First-principles data

BaSb$_2$O$_6$ (11$\bar{2}$0) (P$\bar{3}$1m), 10.8 Å thick film
functional: PBE0@PBE
calculated minimum direct band gap: 4.629 eV